Simulation summary

AgMgGaSe<sub>3</sub> (space group Cm, No. 8) / r2SCAN+rVV10 / enthalpy of formation -0.80 eV atom⁻¹
Cd<sub>7</sub>Zn<sub>8</sub>GeSe<sub>8</sub>S<sub>8</sub> (space group P1, No. 1) / DFT-r2SCAN / enthalpy of formation -0.74 eV atom⁻¹
half-Heusler MgCuSb / DFT-r2SCAN / enthalpy of formation -0.34 eV atom⁻¹
PrCuSe<sub>2</sub> (space group P2<sub>1</sub>/c, No. 14) / DFT-r2SCAN / enthalpy of formation -1.45 eV atom⁻¹
Hf<sub>2</sub>Ni<sub>3</sub>Al<sub>5</sub> (space group Fm-3m, No. 225) / DFT-r2SCAN / enthalpy of formation -0.48 eV atom⁻¹
BaCu<sub>4</sub>O<sub>4</sub> (space group P4/nbm, No. 125) / DFT-r2SCAN / enthalpy of formation -1.11 eV atom⁻¹
Na<sub>6</sub>O(SO<sub>4</sub>)<sub>2</sub> (space group Fm-3m, No. 225) / r2SCAN+rVV10 / enthalpy of formation -1.91 eV atom⁻¹
K<sub>5</sub>BaTaP<sub>4</sub> (space group Cc, No. 9) / DFT-HSE06 / enthalpy of formation -0.69 eV atom⁻¹
Li<sub>3</sub>Pd<sub>2</sub>Ga (space group I4<sub>1</sub>/amd, No. 141) / DFT-r2SCAN / enthalpy of formation -0.51 eV atom⁻¹
AgCd<sub>3</sub>GaS<sub>5</sub> (space group P1, No. 1) / r2SCAN+rVV10 / enthalpy of formation -0.71 eV atom⁻¹
Ti<sub>5</sub>Al<sub>2</sub>CN<sub>2</sub> (space group R3m, No. 160) / DFT-r2SCAN / enthalpy of formation -1.24 eV atom⁻¹
bismuth oxytelluride (space group I4/mmm, No. 139) / DFT-PBEsol / enthalpy of formation -0.95 eV atom⁻¹
Hf2CN (space group R-3m) / DFT-r2SCAN / enthalpy of formation -1.56 eV atom⁻¹
Sc<sub>2</sub>Mn<sub>12</sub>Si<sub>7</sub> (space group P-6, No. 174) / DFT-r2SCAN / enthalpy of formation -0.40 eV atom⁻¹
Dy<sub>2</sub>ZnS<sub>4</sub> (space group Pnma, No. 62) / r2SCAN+rVV10 / enthalpy of formation -1.99 eV atom⁻¹
ordered Rb<sub>0.75</sub>Na<sub>0.25</sub>O<sub>2</sub> (space group I-42m, No. 121) / r2SCAN+rVV10 / enthalpy of formation -0.92 eV atom⁻¹
CeNi<sub>2</sub>Cu<sub>2</sub>Al (space group Cmmm, No. 65) / DFT-r2SCAN / enthalpy of formation -0.35 eV atom⁻¹
wolframite-type indium vanadate (space group P2/c, No. 13) / DFT-r2SCAN / enthalpy of formation -2.22 eV atom⁻¹
Rb2Zn5Sb4 (space group Cmcm) / DFT-r2SCAN / enthalpy of formation -0.31 eV atom⁻¹
Cu<sub>2</sub>CdS<sub>2</sub> (space group P-3m1, No. 164) / r2SCAN+rVV10 / enthalpy of formation -0.38 eV atom⁻¹
CaFe<sub>2</sub>P<sub>2</sub> (space group I4/mmm, No. 139), spin-unpolarized / r2SCAN+rVV10 / enthalpy of formation -0.75 eV atom⁻¹
Pr<sub>2</sub>Ni<sub>12</sub>As<sub>7</sub> (space group P-6, No. 174) / DFT-r2SCAN / enthalpy of formation -0.54 eV atom⁻¹
Y<sub>3</sub>ReB<sub>7</sub> (space group Cmcm, No. 63) / DFT-r2SCAN / enthalpy of formation -0.67 eV atom⁻¹
Zn16Ga8AsO16N7 (space group Pm) / B3LYP / enthalpy of formation -1.22 eV atom⁻¹
Pr<sub>3</sub>Pt<sub>3</sub>Sb<sub>4</sub> (space group I-43d, No. 220) / DFT-r2SCAN / enthalpy of formation -1.14 eV atom⁻¹
HfRuGe (space group P-62m, No. 189) / DFT-r2SCAN / enthalpy of formation -0.81 eV atom⁻¹
YTaB<sub>4</sub> (space group Pbam, No. 55) / DFT-r2SCAN / enthalpy of formation -0.69 eV atom⁻¹
LiNb8O14 (space group Pmc21) / DFT-r2SCAN / enthalpy of formation -2.63 eV atom⁻¹
ErFe4Ge2 (space group Pnnm) / DFT-r2SCAN / enthalpy of formation -0.30 eV atom⁻¹
La<sub>2</sub>SnO (space group I-42d, No. 122) / r2SCAN+rVV10 / enthalpy of formation -1.92 eV atom⁻¹
CaYCu<sub>3</sub> (space group Cmcm, No. 63) / DFT-r2SCAN / enthalpy of formation -0.16 eV atom⁻¹
Zr<sub>2</sub>V<sub>6</sub>Sb<sub>9</sub> (space group P4/nmm, No. 129) / DFT-PBEsol / enthalpy of formation -0.33 eV atom⁻¹